DFT results

## amorphous SiO$_2$ functionalized with Si-CH$_3$ at 4.1 groups per nm², etch step (*O)3Si(CH3) + HF(g) + H2O(g) → (*O)2SiF(CH3) + *OH + H2O(g) (HF breaking the Si-O back bond, with H2O as the proton's relay), at the silicon atom originally bound to oxygen at 1.61, 1.64 and 1.66 Å and to carbon at 1.84 Å, with the 1.66 Å bond being cleaved, 1.45 nm² slab model
r2SCAN+rVV10 results
remark: may include the release of crowding strain; one patch of a glass that a learned potential made; one site of one small amorphous model
highest occupied energy level of the slab relative to vacuum after the reaction step and removal of any gaseous product: -7.09 eV
vacuum-referenced energy of the slab's lowest unoccupied state after reaction and desorption of any volatile product: -1.26 eV
Δμ per cell along the outward normal (final minus initial surface, any gaseous product removed): -0.11 e Å

## Si(100)-(2×1) surface with one NH$_2$ and one H per dimer and all NH$_2$ groups aligned on one side of the row, full inhibitor layer of butanethiol (bound by BuSH + NH2* → C4H9S* + NH3), 1.18 nm² slab cell, inhibitor loading 3.4 molecules/nm²
r2SCAN+rVV10 results
remark: this layer may not form
HOMO level of the slab relative to vacuum: -4.84 eV
lowest unoccupied state of the slab, referenced to vacuum: -3.38 eV

## amorphous Si$_3$N$_4$ with 4.3 × 10¹⁴ F/cm² and 4.3 × 10¹⁴ NH/cm², etch step (*N)2SiF2 + HF(g) + HF(g) → (*N)SiF3 + *NH + HF(g) (HF breaking the Si-N back bond, with a second HF as the proton's relay; once the site has reacted with 1 HF), attack on the 1.72 Å bond of the Si with pre-reaction bonds to F (1.58, 1.58 Å) and N (1.72, 1.74 Å), in a cell of 1.16 nm²
r2SCAN+rVV10 results
remark: its edge-sharing tetrahedra may be unusually reactive; one patch of a glass that a learned potential made; one site of one small amorphous model; the surface is metastable, as it has a lower form
highest occupied energy level of the slab relative to vacuum after the reaction step and removal of any gaseous product: -6.06 eV
vacuum-referenced energy of the slab's lowest unoccupied state after reaction and desorption of any volatile product: -1.87 eV
Δμ per cell along the outward normal (final minus initial surface, any gaseous product removed): 0.14 e Å

## fluorinated monoclinic HfO2(001), with 7.6 bridging F per nm², 1.05 nm² slab cell
HSE06//r2SCAN+rVV10 results
slab VBM vs. vacuum: -8.86 eV
absolute conduction band edge energy of the slab (vacuum scale): -2.90 eV